{"formula": "amorphous SiO2 with a methylated surface, used as a model of SiOCH, having 2.8 Si-CH3 and 1.4 OH per square nanometer", "case": "full inhibitor layer of octylphosphonic acid (bound by OctPO3H2 + OH* → PC8H18O3* + H2O), in-plane cell area 1.45 nm², areal density of 0.7 molecules/nm²", "xc": "r2SCAN+rVV10", "remark": "another form might fill its gaps; one patch of a glass that a learned potential made; the slab may have a lower form", "mean O–Si bond distance between adsorbate and surface [Å]": 1.63, "mean Bader charge summed over the atoms of a molecule's largest adsorbed fragment [e]": -0.84, "change in the cell's dipole moment from the uninhibited surface (positive if its positive end points outward) [e Å]": 0.15}